DFT results

hybrid DFT (HSE06) gives a nearest-neighbor Al(Hf)–Al(Hf) pair in ferroelectric orthorhombic HfO2 (remark: the host may rearrange around Al_Hf–Al_Hf(0)) a pair binding energy (neutral pair from neutral constituents, energy released on pairing) of 1.43 eV.